S in the symmetric tilt Σ3(112)/[1-10] GB of fcc Rh, 1 solute atom per 0.71 nm² | r²SCAN (remark: not checked against measurements) | E_seg^FS (substitutional site in bulk Rh → most stable site on either fracture surface, negative = bound): -3.72 eV